r2SCAN molecular dynamics run on bare p(2×2) buckled-dimer (100) surface of germanium modified by adding 4.7 HCl per square nanometer, recoil ejection of Cl from the surface, kick along the outward normal to the Cl atom, which has 1 Cl-Ge bond to the surface and is outermost, 1.28 nm² cell at 0 K, one trajectory after a recoil of 4.224 eV finished: force pulling the Cl back (at 12.9 fs) = 2.32 eV/Å, force pulling the Cl back (at 23.84 fs) = 2.02 eV/Å, force pulling the Cl back (at 41.44 fs) = 1.43 eV/Å, force pulling the Cl back (at 61.24 fs) = 0.76 eV/Å, force pulling the Cl back (at 85.44 fs) = 0.37 eV/Å
r2SCAN molecular dynamics run on ZrO₂(-111) (monoclinic), bare then modified, O ⟶ 2 Cl at 0.8 nm⁻², recoil ejection of Cl from the surface, kick along the outward normal to the Cl atom, which has 2 Cl-Zr bonds to the surface and lies 0.16 Å below the highest atom, 1.33 nm² cell at 0 K, one trajectory after a recoil of 6.208 eV finished: force pulling the Cl back (at 85.04 fs) = 0.45 eV/Å